Computed values

Crystal & Symmetry & Case & Functional & Remark & Result & measured \\
\hline
In3Se2S & Cm & sheet, 1 layer & HSE06@PBE & doubtful & ionization energy 6.5 eV & - \\
LuVAs2Cl2 & Pm & 2D sheet, number of layers: 1 & vdW-DF-C09 & doubtful & ionization energy 5.5 eV & - \\
(11-20)-oriented delafossite CuInO2 surface & - & film 8.4 angstroms in thickness & DFT-PBE & - & EA 4.4 eV & - \\
OsFe2NiB4 & Pm & - & DFT-PBE & - & crystallographic density D_x 9.773 g cm⁻³; avg. NN distance r_NN 1.976 Å; a 4.063 Å; lattice parameter b 2.961 Å; lattice constant c 5.703 Å; conventional unit cell angle β 90.78 deg & - \\
(1 0 0)-oriented Pd2GeSi surface & Pmn2_1 & film 7.0 angstroms in thickness & DFT-PBEsol & - & surface energy per unit area 1.5 J m-2 & - \\
cubic GaP & - & - & HSE06@PBE & - & theoretical largest E_g near the Fermi energy 2.270 eV; theoretical E_gap (HOMO-LUMO) 2.270 eV & band gap = 2.25 eV (p-type) \\
Zn4Se2STe & Pm & - & DFT-PBEsol & - & longitudinal wave velocity of the polycrystalline aggregate 4.375 km/s; polycrystalline transverse sound velocity 2.313 km/s; θ_D^el 271.0 K & - \\
(0 1 0)-oriented Pt2SiGe surface & Pmc2_1 & film 12.2 angstroms in thickness & rev-vdW-DF2 & doubtful: it includes the strain energy of another functional's geometry & surface energy per unit area 1.9 J m-2 & - \\
MgSiO3 & C2/m & - & DFT-PBEsol & - & static relative permittivity 12 & MgSiO3 (phase not stated): static permittivity = 6 (ceramic, at 1 MHz) \\
In2Al8P5As5 & Cm & - & DFT-PBE & - & effective mass of electrons 0.35 m_e & - \\
CoPtAl2 & P4/mmm & - & DFT-PBE & - & D(E) averaged from about 0.2 eV below to about 0.2 eV above E_F 0.332 states/eV per atom; Fermi-surface average of v_F 6.674 10⁵ m/s; spin polarisation in the vicinity of the Fermi level 22.69 %; modulus of rigidity (Hill average) 66.73 GPa; Hill-averaged Young's modulus 178.0 GPa; C11 213.9 GPa & - \\
(0 1 0)-oriented AgAl3 surface & C2/m & film 5.9 angstroms in thickness & DFT-PBE & - & D(E) averaged from about 0.2 eV below to about 0.2 eV above E_F 0.615 states/eV per atom & - \\